Computed values

Crystal & System & Theory & Nearest-neighbor Ni-Si distance from the antisite atom [Å] & Shortest Ni-Ni bond length at the antisite atom [Å] & Ni-antisite Bader charge [e] & Atomic volume of the Ni antisite from Voronoi tessellation [Å3] \\
\hline
substitutional Ni on Si sites at the (111) twin boundary of MnP-type NiSi & most stable site, one antisite atom per 1.14 nm² & r2SCAN meta-GGA & 2.22 & 2.43 & -0.56 & 10.7 \\